| compound | space group | method | remark | energy relative to the composition-weighted average of CdZn2S3 and CdMg2S3 in their Cc forms [meV/atom] |
|---|---|---|---|---|
| Cd2Mg3ZnS6 | P1 | DFT-LDA | doubtful: it includes the strain energy of another functional's geometry | 3.842 |